Computed values

GaBSb2 (R3m), neutral Ga-on-B antisite, 28-atom cell, from the pure elements; rev-vdW-DF2 (remark: doubtful: it includes the strain energy of another functional's geometry); defect formation energy: -1.3 eV
Ag₂Cu (P3̄m1), neutral vacancy on the Cu sublattice (12-fold site), supercell of 36 atoms, under copper-rich conditions; PET-OMAD-S (machine-learned potential); defect formation energy: 1.0 eV
Pb₆S₂Se₃Te (P1̄), neutral vacancy on the Se sublattice (site 2 of 2), 36-atom supercell, referenced to the pure elements; DFT-r2SCAN; defect formation energy: 2.4 eV
Y₃Pt₁₂Ga (P4/mmm), neutral vacancy on the Pt sublattice (site 5 of 5), 32-atom supercell, referenced to the pure elements; DFT-r2SCAN; defect formation energy: 1.1 eV
MgAg₂Cu (I4̄m2), neutral Ag-on-Mg antisite defect, 36-atom supercell, referenced to the pure elements; DFT-PBEsol; defect formation energy: 0.7 eV
Mg6Bi2N (Fm-3m), neutral Mg-on-Bi antisite, 36-atom cell, from the pure elements; DFT-r2SCAN; defect formation energy: 0.6 eV
YRuAl₁₁ (P1̄), neutral Y-on-Al antisite defect (next to 10 Al), 26-atom supercell, referenced to the pure elements; r2SCAN+SOC (remark: doubtful: it includes the strain energy of another functional's geometry); defect formation energy: 1.0 eV
MgZnAl (P31m), neutral Al-on-Zn antisite (next to 3 Al and 6 Mg), 27-atom cell, from the pure elements; DFT-PBEsol; defect formation energy: 0.3 eV
Nb₄AlC₂P (P6̄m2), neutral C-on-P antisite defect, 32-atom supercell, referenced to the pure elements; MACE-MPA-0 (machine-learned potential); defect formation energy: 2.3 eV
barium yttrium oxide (Fd3̄m), neutral vacancy on the O sublattice, 28-atom supercell, referenced to the pure elements; SevenNet-l3i5 (machine-learned potential); defect formation energy: 6.7 eV
V₂NiAu (P4/mmm), neutral vacancy on the Ni sublattice, 32-atom supercell, referenced to the pure elements; DFT (LDA) (remark: doubtful: it includes the strain energy of another functional's geometry); defect formation energy: 2.2 eV
Si₆CGe₅ (Pm), neutral vacancy on the Si sublattice (site 2 of 6), 24-atom supercell, referenced to the pure elements; DFT-PBEsol; defect formation energy: 2.3 eV